## In3Ga3As5Sb (space group P3m1), neutral Ga vacancy (site 1 of 3), 36-atom cell, from the pure elements
LDA results
remark: doubtful: it includes the strain energy of another functional's geometry
defect formation energy: 3.29 eV

## In₄Se₃S (space group P3m1), neutral Se monovacancy (site 3 of 3), supercell size: 32 atoms, reference: pure elements
rSCAN results
remark: doubtful: it includes the strain energy of another functional's geometry
defect formation energy: 2.51 eV

## In₄Al₂P₃Sb₃ (space group P3m1), neutral P monovacancy (site 2 of 3), supercell size: 36 atoms, reference: pure elements
WC results
remark: doubtful: it includes the strain energy of another functional's geometry
defect formation energy: 2.50 eV

## HfNbS4 (space group P-3m1), neutral Nb vacancy, 24-atom cell, from the pure elements
r2SCAN results
remark: doubtful: it includes the strain energy of another functional's geometry
defect formation energy: 4.94 eV

## K₅Cl₃Br₂ (space group C2/m), neutral K self-interstitial, supercell size: 30 atoms, reference: pure elements
r2SCAN results
remark: doubtful: it includes the strain energy of another functional's geometry
defect formation energy: 2.29 eV

## PtPdSi (space group I-4m2), neutral Pd vacancy, 24-atom cell, from the pure elements
r2SCAN results
defect formation energy: 1.57 eV

## In₃NPSb (space group P3m1), neutral P antisite on the Sb site, supercell size: 24 atoms, reference: pure elements
PBEsol results
defect formation energy: -0.59 eV

## ZnSnAsP (space group Cc), neutral P antisite on the Sn site, supercell size: 32 atoms, reference: pure elements
r2SCAN results
remark: doubtful
defect formation energy: 1.58 eV

## Bi₂SO₅ (space group Aem2), neutral H interstitial, supercell size: 32 atoms, reference: pure elements
PBE+D3(BJ) results
defect formation energy: 2.28 eV

## AgCu₃O₂ (space group R3̄m), neutral Ag antisite on the Cu site, supercell size: 24 atoms, reference: pure elements
PBEsol results
defect formation energy: 0.64 eV

## gamma-gallium selenide (space group R3m), neutral Ga antisite on the Se site (site 1 of 2), Ga-rich environment, 28 atoms per supercell
PBE+D3(BJ) results
defect formation energy: 1.95 eV

## MgZnSe₂ (space group P3m1), neutral Se monovacancy (next to 1 Mg and 3 Zn), supercell size: 36 atoms, reference: pure elements
LDA results
remark: doubtful: it includes the strain energy of another functional's geometry
defect formation energy: 4.02 eV

## TaNbO₅ (space group Pm), neutral O monovacancy (site 4 of 5), supercell size: 28 atoms, reference: pure elements
WC results
remark: doubtful: it includes the strain energy of another functional's geometry
defect formation energy: 5.92 eV

## Sn₂Si₄C₅Ge (space group Pm), neutral C antisite on the Sn site (4-fold site), supercell size: 24 atoms, reference: pure elements
r2SCAN results
defect formation energy: 1.76 eV

## NaLiAl₂Se₄ (space group C222₁), neutral Na monovacancy, supercell size: 32 atoms, reference: pure elements
PBEsol results
defect formation energy: 3.02 eV

## GeSb₂S₄ (space group R3m), neutral S monovacancy (site 4 of 4), supercell size: 28 atoms, reference: pure elements
SevenNet-0 (machine-learned potential) results
remark: doubtful: it includes the strain energy of another functional's geometry
defect formation energy: 0.89 eV